Calculated properties

When YSc₃InN₅ [Cm] (biaxially strained by -0.5% in the (010) plane) is calculated with DFT (PBEsol), the longest distance from In to its first shell of neighbours is 2.372 Å and the strain normal to the (010) plane is 0.271 %.
When wurtzite gallium(III) antimonide (ε_[112̄0] = -1.5%, uniaxial) is calculated with DFT-LDA, the lowest optical phonon at the zone centre (negative if imaginary) is 34.69 cm⁻¹.
When Na₂Ca₂SbAs [Pmm2] is calculated with MACE-MPA-0 (machine-learned potential) (remark: doubtful: it relaxed to a cell whose proportions differ from the given one's by over 8%), the energy of formation is -0.56 eV/atom.
When AlB₅As₆ [Pm] (biaxially strained by +3% in the (100) plane) is calculated with GFN1-xTB (tight binding), the energy relative to the unstrained cell is 22.66 meV/atom and the mean in-plane stress, positive in tension is 7.992 GPa.
We ran PET-OMat-S+D3(BJ) (machine-learned potential) on Hf₃Si₃N₈ [P6̄] (remark: without LO-TO splitting) and found that its top optical phonon is 958 cm-1.
We ran DFT (PBE) on In₂Ga₃P₅ [I4̄m2] and found that its energy of formation is -0.32 eV/atom.
When HfWCSi [R3m] (+2% uniaxial strain along [1-100]) is calculated with MACE-MPA-0 (machine-learned potential), the energy relative to the unstrained cell is 3.436 meV/atom and the uniaxial stress, positive in tension is 3.877 GPa.
We ran DFT-LDA on KLiTa₂O₆ [R32] (pressurized to 3 GPa) and found that its calculated smallest direct gap is 2.574 eV.